Simulation summary

Crystal  Symmetry  Case  Theory  Result
NiPt4S5  P42/mmc  temperature: 300  DFT-r2SCAN  c-axis lattice thermal conductivity at room temperature from the Boltzmann transport equation with r2SCAN 13.74 W m⁻¹ K⁻¹
3R-CuInO2  -  carriers: electrons  PBEsol, with the gap widened to HSE06's  high-frequency dielectric constant with the band gap corrected to the HSE06 value 4.7; static permittivity εs (HSE06-corrected band gap) 8.1
TiTaO3N  P2_1  -  DFT-r2SCAN  bulk modulus B 246 GPa
RbCdCl3  Pnma  -  r2SCAN+rVV10  bulk modulus B 25 GPa
K6Mg3As4S14  I2_13  -  DFT-HSE06  formation enthalpy -0.94 eV per atom
Li2Ca3Mg4C6P5  R3m  -  DFT-r2SCAN  D_calc 2.22 g/cm3; E_compound − E_competing phases 27 meV per atom; cohesive energy per atom 4.68 eV per atom; density of states at the Fermi level 0.10 per eV per atom
MoSe2  P63/mmc  carriers: holes  a model fitted to full electron-phonon transport (PBEsol, on bands fitted to HSE06's)  p-type PF_max (averaged over directions, model fitted to full electron-phonon matrix elements) 24 μW/(cm K²)
YRe2AlC  Cmcm  -  DFT-r2SCAN  magnetization M 0.00 μ_B/atom